[PBEsol on rescaled r²SCAN geometries] tetragonal NbP (I4₁md), free-standing 0.67 nm thick (100) film, 4 atomic layers thick, top surface covered by an ordered oxygen overlayer at 2.6 atoms nm⁻² (remark: not checked against measurements): E_ads per O atom (vs. ½ O₂, negative = exothermic, ZPE excluded) = -5.19 eV